Simulation summary

Crystal; System; Method; Remark; Photon energy at which the O K-edge absorption cross section first reaches 0.25 Mb [eV]; Spectral centroid Ec of the oxygen K-edge absorption in the range 528 to 548 eV [eV]; X-ray absorption peak energy Ep (O K edge, 1st of 2 peaks) [eV]; E_peak (O K-edge XAS, 2nd of 2 peaks) [eV]
amorphous form of InGaZnO₄; "O atom (neighbours Ga at 1.88 Å (which has 4 O), Zn at 2.02 Å (3 O), Zn at 2.06 Å (5 O), In at 2.34 Å (3 O); 2.62 Å from the defect) at an O vacancy (charge 0; the missing O was bonded to 1 In, 1 Ga and 1 Zn; nearest metals In at 1.6 Å, Ga at 1.6 Å, Zn at 2.7 Å, Zn at 3.1 Å and Ga at 3.4 Å), 1 eV broadening, energy scale calibrated to ZnO's measured peak"; r2SCAN with a full core hole; "such values missed their lab check; a learned potential made the glass"; 532.41; 538.36; 534.0; 539.5